α-cristobalite SiO2(101) surface with 4.9 single silanol groups per nm², band of the B-O stretch of O bonded to B and Si (one mode per cell) at the reacting site after the step O-H* + BCl3 → O-BCl2* + HCl, supercell cross-section 1.6 nm² by DFT-PBEsol (remark: not checked against measurements; the product may have lower forms; rough, from few k-points) → infrared intensity (per cell, summed over both in-plane directions) 93 km/mol
Al3Ni2 (space group P-3m1, trigonal) by RPBE on r2SCAN geometries → formation energy -0.60 eV per atom; vs experiment: formation enthalpy = -282.4 kJ/mol (hexagonal, 298 K)